[PBEsol] Sn2FeNbO6 in P4/mmm: cell length a = 3.931 Å, density = 6.648 g/cm3, mean nearest-neighbour distance = 2.072 Å, maximum first-shell Fe–neighbour separation r_max = 1.966 Å